| Formula | Case | Method | Remark | Cation layer 1–2 spacing change vs. bulk (layer 1 at the positive polar face) [%] | Cation layer 2–3 spacing change vs. bulk (layer 1 at the positive polar face) [%] | Cation layer 3–4 spacing change vs. bulk (layer 1 at the positive polar face) [%] | Cation layer 4–5 spacing change vs. bulk (layer 1 at the positive polar face) [%] |
|---|---|---|---|---|---|---|---|
| a free-standing (111) film of 5 cation layers cut from polar orthorhombic (Pca21) HfO2 | polar axis c, in-plane lattice relaxed, with areas as cut, bare | r²SCAN+rVV10 | this method missed its lab check | 1.4 | 1.8 | 1.8 | 1.4 |